Simulation summary

Br2 I1 Mn1 Tl1 (space group P21/m) by r2SCAN+U+rVV10 → average electron effective mass 0.65 m_e
Li1 O4 Rb1 Te1 (space group I-4) by r2SCAN → average electron effective mass 0.73 m_e
Cl3 Li1 (space group P21/m) by r2SCAN+rVV10 → average electron effective mass 3.60 m_e
Bi1 In1 Mg2 O6 (space group R3) by r2SCAN → average electron effective mass 0.37 m_e
Cu1 Na1 Pa1 Se3 (space group Cmcm) by r2SCAN → average electron effective mass 5.20 m_e
C26H22N4O6 (space group P-1) by r2SCAN+rVV10 → average electron effective mass 10.00 m_e
LiCu5Br12 (space group C2/m) by r2SCAN+rVV10 → average electron effective mass 5.40 m_e
F6 Rb2 Si1 (space group Fm-3m) by r2SCAN → average electron effective mass 0.54 m_e
Na2 O7 S2 (space group P-1) by r2SCAN → average electron effective mass 0.58 m_e
Be1 Br4 Ga1 Rb1 (space group P21/m) by r2SCAN+rVV10 → average electron effective mass 0.71 m_e
BaBiPuO6 (space group P-31c) by r2SCAN → average electron effective mass 19.00 m_e
Cl6 K1 Li1 Ru1 (space group P-31c) by r2SCAN+rVV10 → average electron effective mass 15.00 m_e
As1 S1 Sc1 (space group Pnma) by r2SCAN → average electron effective mass 0.35 m_e
Ba1 Co1 Dy2 O5 (space group Immm) by r2SCAN+U → average electron effective mass 0.77 m_e
Ce3 S8 Sc1 Tl4 (space group R-3m) by r2SCAN+rVV10 → average electron effective mass 1.80 m_e
Br6 Ge1 In1 Sc1 (space group P312) by r2SCAN+rVV10 → average electron effective mass 5.60 m_e
C8H18BrLiN2O4 (space group Fdd2) by r2SCAN+rVV10 → average electron effective mass 4.50 m_e
Er1 K3 O12 S3 (space group Pc) by r2SCAN → average electron effective mass 0.67 m_e
Cs2Ag2NpSe4 (space group C2/m) by r2SCAN+rVV10 → average electron effective mass 6.40 m_e
La3 O7 Ta1 (space group P-1) by r2SCAN → average electron effective mass 1.70 m_e
K3 N3 Os1 (space group Cmcm) by r2SCAN → average electron effective mass 4.70 m_e
Br4 Ga1 Li1 Na2 (space group Imma) by r2SCAN+rVV10 → average electron effective mass 0.64 m_e
C28H26N4O8 (space group P-1) by r2SCAN+rVV10 → average electron effective mass 14.00 m_e
C17H15NO5 (space group P-1) by r2SCAN+rVV10 → average electron effective mass 19.00 m_e
Ca1 Se2 (space group Pa-3) by r2SCAN+rVV10 → average electron effective mass 1.90 m_e
Al2 Br8 In1 Tl1 (space group R-3) by r2SCAN+rVV10 → average electron effective mass 1.10 m_e
Ag1 Bi1 O8 W2 (space group C2/m) by r2SCAN → average electron effective mass 1.90 m_e
Co3 O6 Pa1 (space group P-1) by r2SCAN+U → average electron effective mass 2.40 m_e
Ag2 O1 (space group Cmcm) by r2SCAN → average electron effective mass 1.00 m_e [measured: Ag2 O1 (Pn-3m): electron mass 0.7 m_e]
F1 O3 Se1 Y1 (space group P21/c) by r2SCAN → average electron effective mass 1.70 m_e
Hf1 S3 (space group P21/m) by r2SCAN+rVV10 → average electron effective mass 0.66 m_e
Br6 Ca1 Mn1 Sn1 (space group P-31c) by r2SCAN+U+rVV10 → average electron effective mass 0.74 m_e